We ran r2SCAN on a neutral Ta-on-Hf antisite in ZrTa2HfN2 (space group P4mm) (24-atom cell) and found that its near-Fermi-level density of states (DOS, window half-width ≈ 0.4 eV) is 0.492 states/eV per atom.
We ran r2SCAN on a neutral S vacancy (V_S) (next to 2 Cu and 2 Pt) in CuPtAsS2 (space group Cmc21) (supercell of 30 atoms) (remark: doubtful: the average over energy may be far from the value at the Fermi level itself, and can even change the other way) and found that its near-Fermi-level density of states (DOS, window half-width ≈ 0.4 eV) is 0.214 states/eV per atom.